With GGA-PBEsol, we obtain for Sc4Zr in I4/m a cell volume per atom of 23.1 Å3/atom. Calculations on Al5AsSb4 in R3m (at a pressure of 2 GPa) with HSE yield a calculated direct gap Eg,dir of 1.153 eV. With HSE, we obtain for CsPdBr3 in C2/m (biaxially strained by +3% in the (100) plane) a calculated direct gap Eg,dir of 2.610 eV. With HSE, we obtain for HfZr2C2 in C2/m an electronic density of states near the Fermi level (within about 0.4 eV) of 0.342 states/eV per atom.